Calculated properties

[r2SCAN+SOC] ZrTaAlC (P6_3mc) (remark: doubtful: it includes the strain energy of another functional's geometry): energy of formation = -0.71 eV/atom
[WC] ZrRh2Cu (Fm-3m): density of states within about 0.4 eV of the Fermi level = 0.734 states/eV per atom